## a Ge dangling bond (backed by two Si and one Ge) near the interface of SiO2 on relaxed Si0.75Ge0.25(001), 1.4 Å into the Si0.75Ge0.25 from interface 1, total charge +1, reaction: Ge-H + H in a bond of the channel → bare Ge + H2
HISS + transition-state theory with a kT/h prefactor results
remark: one path at one site in one model; the reactants have a lower arrangement; the same calculation in HSE06 missed its lab check
order of magnitude, log10(k/s⁻¹), of the forward rate with zero-point vibrational energy correction at 125 °C: 2.8
order of magnitude, log10(k/s⁻¹), of the forward rate with zero-point vibrational energy correction at 400 °C: 7.1